| compound | symmetry | system | method | remark | result |
|---|---|---|---|---|---|
| RbMnS2 | No. 15 | - | DFT-HSE06 | - | theoretical E_g^dir 1.14 eV |
| Tl2HgNpBr8 | No. 10 | - | r²SCAN+U | - | thallium electric field gradient (EFG) asymmetry parameter 0.15; zz component of the Hg electric-field-gradient tensor in its principal axis system -49.8 ×10²¹ V/m²; mercury electric field gradient (EFG) asymmetry parameter 0.17; magnitude of e²qQ/h at the Hg site 466 MHz; maximum mercury nuclear quadrupole resonance (NQR) frequency 234 MHz |
| Cu2CdSnSe3S | No. 8 | Sn-site Sb | DFT-HSE06 | - | (+/0) CTL above the VBM 0.55 eV; (+/0) CTL below the CBM 0.18 eV |
| Y5Au2Sb | No. 140 | recoil-free γ-ray resonance absorption by gold-197 | DFT-r2SCAN | - | QS(Au) -1.99 mm/s; zz component of the Au electric-field-gradient tensor in its principal axis system -17.5 ×10²¹ V/m²; gold electric field gradient (EFG) asymmetry parameter 0.66 |
| Ba3Ga4 | No. 71 | - | DFT-r2SCAN | - | second-order elastic constant C12 8.0 GPa |
| Li6CrI8 | I4/mmm | - | r²SCAN+SOC | - | orbital contribution to the Cr magnetic moment with spins oriented along the a axis 0.021 μ_B |
| CuTe on ZnO(0001) | - | - | DFT-r2SCAN | - | γ_int 0.84 J/m^2 |
| Au2Sn | No. 139 | recoil-free γ-ray resonance absorption by gold-197 | DFT-r2SCAN | - | QS(Au) -1.74 mm/s; zz component of the Au electric-field-gradient tensor in its principal axis system -16.4 ×10²¹ V/m²; gold electric field gradient (EFG) asymmetry parameter 0.00 |
| Ti5Te | No. 65 | - | DFT-r2SCAN | - | number of electrons outside the atoms per formula unit 0.32 |
| MgAlON | No. 29 | neutral vacant Al site, aluminum-rich environment | DFT-r2SCAN | - | formation enthalpy 9.5 eV |
| Ba3Zn3In2 | No. 63 | - | DFT-r2SCAN | - | net spin moment 0.0 μB per atom |
| RhPSe | No. 198 | vacant P site | DFT-HSE06 | - | (+/0) CTL above the VBM 0.78 eV; (+/0) CTL below the CBM 1.07 eV |
| AlF3 | No. 129 | F-site Cl, 8j position, fractional coordinates 0.12, 0.12, 0.09, at the defect's most favourable allowed chemical potentials | r²SCAN with HSE06 band edges | - | energy of defect formation with the Fermi level at the gap centre 0.23 eV |
| CuMnIrS4 | No. 74 | recoil-free γ-ray resonance absorption by iridium-193 | DFT-r2SCAN | - | QS(Ir) -1.25 mm/s; zz component of the Ir electric-field-gradient tensor in its principal axis system -8.07 ×10²¹ V/m²; iridium electric field gradient (EFG) asymmetry parameter 0.10 |
| ZrFeCo | Imma | - | r²SCAN+SOC | - | Zr orbital magnetic moment (spin quantization axis along c) -0.027 μ_B; Fe orbital magnetic moment (spin quantization axis along c) 0.056 μ_B; orbital magnetic moment of zirconium with spins along the b axis -0.020 μ_B |
| SrBi6O4(PO4)4 | No. 2 | positive charge carriers (holes) | HSE06+SOC | The holes are so heavy that they may hop rather than move in bands, which the calculation assumes | maximum power factor per unit relaxation time (PF/τ) at 900 K 15 ×10¹⁰ W/(m K² s) |